DFT results

[r2SCAN meta-GGA] non-crystalline InGaZnO₄, O atom (bonded to 2 In and 1 Ga; 2.61 Å from the defect) at interstitial H (charge -1; as H on metal; nearest metals Ga at 1.6 Å, In at 2.1 Å, In at 2.7 Å, Zn at 3.3 Å and In at 3.4 Å) (remark: not checked against measurements; a learned potential made the glass; usually not the lowest form at this charge; without the cell's charged background, about 0.2 eV higher per unit of positive charge; with the core hole its sign may differ): initial-state O 1s binding-energy shift (relative to its element's mean in the defect-free film) = -0.61 eV, initial-state O 1s binding-energy shift (relative to the same atom without the defect) = -0.08 eV